Simulation summary

gaseous Ru(CO)4(PMe3), name: tetracarbonyl(trimethylphosphine)ruthenium
functional: B2GP-PLYP-D3(BJ)//ωB97X-D3(BJ)
remark: not checked against measurements; the ion is at best metastable
vertical detachment energy of the anion: 1.44 eV

perovskite BaTiO3 supercell of 8 formula units with 1 Ti replaced by Ca and 1 O removed, lowest-energy configuration found, zero stress, space group P1
functional: DD-PBE0 on r2SCAN+rVV10 geometries
remark: not checked against measurements; a lower form of the perovskite cell exists; functionals give different space groups
calculated Eg: 4.04 eV

B3 aluminum arsenide, La-on-Al substitution
functional: r2SCAN with HSE06 band edges
most positive stable charge state: 1 e
lowest stable net charge: 0.00 e

alpha-quartz silica, Sc-on-Si substitution, charge +1, spin 1, about C1 symmetry, nucleus: O with 1 Si at 1.66 Å, with the most spin
functional: r2SCAN on HSE06 geometries
remark: a lower, rearranged state exists; in a test radical the isotropic part was over 25% off the all-electron value
isotropic ¹⁷O HFCC: -53.5 MHz
¹⁷O anisotropic HFCC A_aniso (A∥ = A_iso + 2A_aniso): -64.3 MHz